AgNi$_{3}$La$_{2}$Ge$_{4}$ [P$\bar{4}$m2, no. 115] / r²SCAN / electron occupation of the 4d subshell per silver atom 9.7 / DOS-weighted average of E − E$_{F}$ over occupied Ag 4d states -5.49 eV / electron occupation of the 4s subshell per germanium atom 1.4 / DOS-weighted average of E − E$_{F}$ over occupied Ge 4s states -8.76 eV / electron occupation of the 4p subshell per germanium atom 3.0 / DOS-weighted average of E − E$_{F}$ over occupied Ge 4p states -3.02 eV
MgS$_{2}$O$_{6}$·6H$_{2}$O [P$\bar{1}$, no. 2] / r2SCAN+rVV10 / electron occupation of the 1s subshell per hydrogen atom 0.3 / centre of gravity of the occupied H 1s states with respect to the top of the valence band -6.41 eV / electron occupation of the 3p subshell per sulfur atom 1.8 / centre of gravity of the occupied S 3p states with respect to the top of the valence band -6.23 eV / electron occupation of the 2p subshell per oxygen atom 5.0 / centre of gravity of the occupied O 2p states with respect to the top of the valence band -2.88 eV
RhLaH$_{2}$ [P4/mmm, no. 123] / r²SCAN / electron occupation of the 1s subshell per hydrogen atom 1.1 / DOS-weighted average of E − E$_{F}$ over occupied H 1s states -6.41 eV
Co4IrGa5 [P4/mmm] / r²SCAN / electron occupation of the 4p subshell per gallium atom 2.3 / DOS-weighted average of E − E$_{F}$ over occupied Ga 4p states -4.79 eV
Cr$_{2}$La$_{2}$C$_{2}$N [C2/m, no. 12] / r²SCAN / electron occupation of the 5d subshell per lanthanum atom 1.9 / DOS-weighted average of E − E$_{F}$ over occupied La 5d states -2.77 eV / electron occupation of the 4f subshell per lanthanum atom 0.2 / DOS-weighted average of E − E$_{F}$ over occupied La 4f states -2.08 eV / electron occupation of the 3d subshell per chromium atom 4.8 / DOS-weighted average of E − E$_{F}$ over occupied Cr 3d states -2.58 eV
RuMn$_{3}$Cu$_{3}$CaO$_{12}$ [R$\bar{3}$, no. 148] / r2SCAN+U / electron occupation of the 3d subshell per copper atom 9.2 / DOS-weighted average of E − E$_{F}$ over occupied Cu 3d states -4.34 eV / electron occupation of the 3d subshell per manganese atom 4.8 / DOS-weighted average of E − E$_{F}$ over occupied Mn 3d states -4.96 eV / electron occupation of the 4d subshell per ruthenium atom 5.7 / DOS-weighted average of E − E$_{F}$ over occupied Ru 4d states -4.99 eV
Sr2Fe(BO3)2 [C2/m] / r2SCAN+U / electron occupation of the 3d subshell per iron atom 6.2 / centre of gravity of the occupied Fe 3d states with respect to the top of the valence band -3.44 eV / electron occupation of the 2p subshell per boron atom 1.0 / centre of gravity of the occupied B 2p states with respect to the top of the valence band -5.88 eV / electron occupation of the 2p subshell per oxygen atom 5.1 / centre of gravity of the occupied O 2p states with respect to the top of the valence band -4.17 eV
TlAgNpSe3 [Cmcm] / r2SCAN+rVV10 / electron occupation of the 5f subshell per neptunium atom 4.0 / centre of gravity of the occupied Np 5f states with respect to the top of the valence band -0.82 eV / electron occupation of the 4p subshell per selenium atom 4.5 / centre of gravity of the occupied Se 4p states with respect to the top of the valence band -2.11 eV